Calculated properties

1. ScGa3Al2P6 (C222): r2SCAN effective mass of electrons 0.45 m0
2. V$_2$TaNa$_9$Te$_{12}$ (P3m1, trigonal): r2SCAN effective mass of electrons 0.64 m0
3. MgNbRuAl (F-43m): r2SCAN effective mass of electrons 0.32 m0
4. GaIn$_5$NP$_4$As (R3, rhombohedral): HSE06 effective mass of electrons 0.07 m0
5. beta-InSe (P63/mmc): r²SCAN+D3(BJ) effective mass of electrons 0.12 m0; vs experimental value: InSe (phase not stated): electron mass = 0.143 m_e
6. Fr4OCl2 (I4/mmm): N12 effective mass of electrons 0.35 m0
7. Sr3SeTe2 (P-3m1): LDA (remark: doubtful) effective mass of electrons 0.33 m0
8. CdZnSr$_4$Ge$_4$O$_2$S$_{12}$ (P$\bar{4}$, tetragonal): LDA effective mass of electrons 0.25 m0
9. V$_2$CdCaO$_7$ (C2, monoclinic): LDA effective mass of electrons 1.85 m0
10. SnGe$_2$Se$_6$ (C2/c, monoclinic): PBEsol effective mass of electrons 0.21 m0
11. Mo$_3$S$_2$Se$_4$ (Cm, monoclinic): HSE06+D3(BJ) (remark: doubtful) effective mass of electrons 0.59 m0
12. InSb$_3$S$_2$Te$_4$ (P1, triclinic), sheet, 2-layer-thick film: HSE06+D3(BJ) effective mass of electrons 0.37 m0
13. TiGe2O6 (C222): revTPSS (remark: doubtful) effective mass of electrons 2.46 m0
14. GeSbSe3 (R-3): TASK effective mass of electrons 0.18 m0
15. NbTaCd$_2$O$_7$ (Cm, monoclinic): mTASK effective mass of electrons 1.54 m0
16. Be2Zn3SSe4 (I-4m2): r2SCAN effective mass of electrons 0.21 m0
17. Zn2SnSiN4 (Pmn21): TASK effective mass of electrons 0.25 m0
18. Ga$_6$Te$_4$SeS (Cm, monoclinic), sheet, 2-layer-thick film: r²SCAN+D3(BJ) effective mass of electrons 0.35 m0
19. AgAl5Se8 (P-42m): AK13 effective mass of electrons 0.37 m0
20. Tl$_4$SrBaS$_4$ (P2/m, monoclinic): BEEF-vdW effective mass of electrons 0.33 m0
21. Sn$_4$ZrS$_{10}$ (C2/m, monoclinic), sheet, 1 monolayer: LDA effective mass of electrons 0.86 m0
22. Sr$_4$SiGeF$_{16}$ (C2/m, monoclinic): r2SCAN effective mass of electrons 0.79 m0
23. double perovskite NbLa$_2$LiO$_6$: HISS (remark: doubtful) effective mass of electrons 1.20 m0
24. SbTeBr (P3m1): LAK effective mass of electrons 0.20 m0
25. Ca2CdPAs (Cmc21): r2SCAN effective mass of electrons 0.20 m0
26. IrKSe$_2$ (R$\bar{3}$m, rhombohedral): r2SCAN (remark: doubtful) effective mass of electrons 0.34 m0
27. PbCl$_2$F (I4/mmm, tetragonal): MGGAC effective mass of electrons 0.32 m0
28. Ba2AuP (R-3m): r²SCAN+D3(BJ) effective mass of electrons 0.35 m0
29. ZnMg$_3$Cd$_2$O$_6$ (Cm, monoclinic): r2SCAN effective mass of electrons 0.29 m0
30. NiFr$_2$H$_3$F (Fmm2, orthorhombic): mBJ effective mass of electrons 2.76 m0
31. Zn$_4$CdS$_2$Se$_3$ (Imm2, orthorhombic): r2SCAN effective mass of electrons 0.15 m0
32. ReVW$_2$Te$_8$ (Imm2, orthorhombic): r²SCAN+rVV10 effective mass of electrons 1.04 m0